At the LDA level, In substituting for Mg in bridgmanite (MgSiO3) (Pnma) (1 in 8) (remark: doubtful: it includes the strain energy of another functional's geometry) shows a substitution energy E_sub of 6.53 eV.
At the MACE-MPA-0 (machine-learned potential) level, Cr_Fe (site 2 of 3) in trigonal iron cobalt germanide Fe₂Co₃Ge (P3̄m1) (1 in 12) shows a substitution energy E_sub of 0.42 eV.
At the HSE06+D3(BJ) level, Sn_Bi (site 1 of 2) in trigonal InBi₂Sb₃Te₉ (P3m1) (1 in 6) (remark: doubtful: it includes the strain energy of another functional's geometry) shows a substitution energy E_sub of 0.22 eV.
At the r2SCAN+rVV10 level, Sr substituting for K in KHgC2N2I (Cmcm) (1 in 6) (remark: doubtful) shows a substitution energy E_sub of -0.44 eV.
According to r2SCAN, Al_Cu in L12-ordered CuAu₃ (1 in 8) has a substitution energy E_sub of -0.75 eV.
According to PET-OMAD-S (machine-learned potential), Al_Si (site 1 of 10) in trigonal tin silicide SnSi₅ (P3m1) (1 in 30) has a substitution energy E_sub of 0.43 eV.
According to MACE-MPA-0 (machine-learned potential), Pb_Ga (next to 3 Pd, 2 Pt and 6 Ti) in hexagonal intermetallic Ti₂PtPdGa₂ (P6̄m2) (1 in 12) has a substitution energy E_sub of 1.73 eV.
According to PET-MAD-S 1.6 (machine-learned potential), As_Ge in hexagonal Y₅Ge₃C (P6₃/mcm) (1 in 12) has a substitution energy E_sub of -1.29 eV.
At the PBEsol level, H substituting for O in Ni2GeO4 (Fd-3m) (1 in 16) shows a substitution energy E_sub of 2.88 eV.
At the PET-OMAD-S (machine-learned potential) level, Cu_Ag (site 1 of 2) in monoclinic HgAg₂Br₂I₂ (C2) (1 in 10) shows a substitution energy E_sub of 0.10 eV.
According to LDA, Pb_Li (site 2 of 3) in monoclinic lithium niobium oxide Li₃NbO₄ (P2/c) (1 in 12) (remark: doubtful: it includes the strain energy of another functional's geometry) has a substitution energy E_sub of 6.31 eV.
According to PET-OMat-S (machine-learned potential), Mg_Bi (site 2 of 2) in orthorhombic intermetallic Pd₃Bi (Pmma) (1 in 8) has a substitution energy E_sub of -0.91 eV.
At the PET-OMAD-S (machine-learned potential) level, Hf_Ta (site 3 of 3) in rhombohedral tantalum tungsten oxide Ta₃WO₆ (R3) (1 in 12) shows a substitution energy E_sub of -1.51 eV.
According to AM05, Ga_Ge in tetragonal Hf₃GeO₈ (I4̄2m) (1 in 4) (remark: doubtful: it includes the strain energy of another functional's geometry) has a substitution energy E_sub of 1.57 eV.
According to TM, Re_Zr in hexagonal zirconium oxide Zr₃O (P6₃22) (1 in 18) (remark: doubtful: it includes the strain energy of another functional's geometry) has a substitution energy E_sub of 2.34 eV.
At the r2SCAN level, Ta_Nb in orthorhombic titanium niobium boride Ti₂NbB₄ (Immm) (1 in 5) shows a substitution energy E_sub of -0.02 eV.
At the rVV10 level, Sn_S in 1T-VS₂ (1 in 18) shows a substitution energy E_sub of 0.79 eV.
According to r2SCAN, Co_Zn in tetragonal intermetallic AgZn₂Ga (P4/mmm) (1 in 16) has a substitution energy E_sub of 0.19 eV.
According to PET-OMat-S (machine-learned potential), Zr_Ti in orthorhombic TiCaO₃ (Pnma) (1 in 8) has a substitution energy E_sub of -0.63 eV.
According to TM, Pb_Au in rhombohedral potassium gold arsenide K₃Au₃As₂ (R3̄m) (1 in 12) (remark: doubtful: it includes the strain energy of another functional's geometry) has a substitution energy E_sub of 1.54 eV.
According to SG4, F_N (4-fold site) in monoclinic strontium hafnium nitride SrHf₂N₃ (C2/m) (1 in 15) (remark: doubtful: it includes the strain energy of another functional's geometry) has a substitution energy E_sub of -0.20 eV.
At the SCAN+rVV10 level, As substituting for Se in CdHg3Se4 (I-42m) (1 in 16) (remark: doubtful: it includes the strain energy of another functional's geometry) shows a substitution energy E_sub of 1.20 eV.
At the PBEsol level, Si_Sb (site 3 of 3) in triclinic Ga₆PAs₂Sb₃ (P1) (1 in 6) shows a substitution energy E_sub of 0.45 eV.
At the HSE06 level, Nb_Ta in triclinic tantalum vanadium carbide Ta₂V₂C₃ (P1̄) (1 in 10) shows a substitution energy E_sub of 0.06 eV.
At the PET-OMat-S (machine-learned potential) level, Si substituting for As in NiAs-type AlAs (P63/mmc) (1 in 36) shows a substitution energy E_sub of 1.18 eV.
At the HSE06 level, Mo_Ti in L12 Rh₃Ti (1 in 8) shows a substitution energy E_sub of 1.46 eV.
According to GAM, Se_As in monoclinic In₄NP₂As (Pm) (1 in 4) (remark: doubtful: it includes the strain energy of another functional's geometry) has a substitution energy E_sub of -0.92 eV.
According to MACE-MPA-0 (machine-learned potential), Mg substituting for Nb in CrB-type NbB (Cmcm) (1 in 14) has a substitution energy E_sub of 2.37 eV.
At the PBEsol level, Bi substituting for Sb in Sc4SbTe3 (Cmmm) (1 in 4) shows a substitution energy E_sub of 0.64 eV.
According to r2SCAN, Y_Zr in a sheet of PtZrSSe₃ (1 in 6) has a substitution energy E_sub of 0.35 eV.
At the PET-OMat-S (machine-learned potential) level, Si_Ga in cubic intermetallic CrIrGa₂ (Fm3̄m) (1 in 16) shows a substitution energy E_sub of 0.00 eV.
At the HSE06 level, C substituting for O (6-fold site) in T′-La2CuO4 (I4/mmm) (1 in 20) (remark: doubtful: this method may have relaxed the cell to another structure than the given one) shows a substitution energy E_sub of 6.65 eV.